Formula & Symmetry & Functional & Volume [Å3/atom] \\
\hline
Al1 Ta1 W6 & P4/mmm & LAK & 16 \\
Mo1 Se2 Te2 W1 & P3m1 & rVV10 & 24 \\
Al1 Ga3 N2 Sb2 & P3m1 & r2SCAN & 18 \\
Cl6 Na2 Sn1 Zn1 & R3 & PBEsol & 24 \\